Calculated properties

At the r2SCAN+rVV10 level, a free-standing (101) slab of tetragonal (P42/nmc) HfO$_2$ with 6 cation layers (indexed on a 3.6 × 3.6 × 5.2 Å cell, bare, doped with 1 Be for Hf and 1 O vacancy per 45 Å² cell, dopants in the second cation layer) (remark: not checked against measurements; the doped film is only metastable) shows a mean Be ECoN of 4.0, a mean Be–ligand bond length of 1.682 angstrom, an average Bader charge on the beryllium atoms of 1.74 e, a separation of the closest Be–V_O pair of 3.72 angstrom and a change in bond vectors far from the dopant atoms (mean) of 0.04 angstrom.